Compound  Space group  System  experiment  Method  Remark  Result
fcc argon  #225  at a pressure of 8 GPa  -  rVV10  doubtful  hole mass (harmonic mean over directions) 1.284 m_e
CrPt<sub>4</sub>AuP  #123  -  -  DFT-r2SCAN  -  formation energy -0.3 eV/atom
Pt<sub>3</sub>Ge  #194  -  -  vdW-DF-cx  -  density of states within about 0.2 eV of the Fermi level 0.724 states/eV per atom
BaAg2SnSe3Te  P1  -  -  DFT-r2SCAN  -  formation energy -0.8 eV/atom
Sc2Pd4ZnIn  C2  -  -  DFT-r2SCAN  -  density of states within about 0.4 eV of the Fermi level 0.518 states/eV per atom; energy relative to the R-3m order -1.549 meV/atom
GeSe2  P63/mmc  -  GeSe2 (phase not stated): formation enthalpy -90 kJ/mol (298 K)  vdW-DF3-opt1  -  formation energy 0.0 eV/atom
PbHgSe<sub>2</sub>  #123  -  -  DFT-r2SCAN  -  volume 27 Å³/atom
SnAl<sub>2</sub>GeP<sub>4</sub>  #38  Amm2 atomic arrangement with 100% mixed pairs  -  DFT (LDA)  doubtful: it includes the strain energy of another functional's geometry  energy relative to the Fmm2 order 3.583 meV/atom